Formula	Space group	Case	Method	Electronic density of states near the Fermi level (within about 0.4 eV) [states/eV per atom]
Y₃Ru₃Zn₈	C2/m, #12	neutral native Ru interstitial, 28-atom cell	DFT (PBEsol)	0.586